WIr in P2/m was studied in PBEsol, harmonic, where its lowest Γ-point optical phonon frequency (PBEsol, negative if imaginary) equals 41 cm⁻¹, its PBEsol wavenumber of the highest mode at q = 0 with no LO-TO correction equals 228 cm⁻¹, its min ω_ph(q) over cell-doubling q (PBEsol, < 0 if imaginary) equals 23 cm⁻¹, its PBEsol frequency of the most unstable phonon mode (negative, or 0 if no mode is unstable) equals 0 cm⁻¹, its PBEsol highest phonon frequency ω_max equals 229 cm⁻¹ and its average phonon wavenumber in GGA-PBEsol equals 150 cm⁻¹.